With rev-vdW-DF2, we obtain for the reaction NH2N* → NH2* + N* on Mo(321) (remark: not checked against measurements) a reaction energy (each species adsorbed separately) of -2.34 eV.